{"compound": "In2SrSe4", "space_group": "I422, no. 97", "system": "using the CaIn2Se4 cell parameters", "method": "DFT (r2SCAN)", "total (electronic + ionic) dielectric constant": 12}
{"compound": "Zn3CdSeTe3", "space_group": "R3m, no. 160", "method": "DFT (r2SCAN)", "total (electronic + ionic) dielectric constant": 10}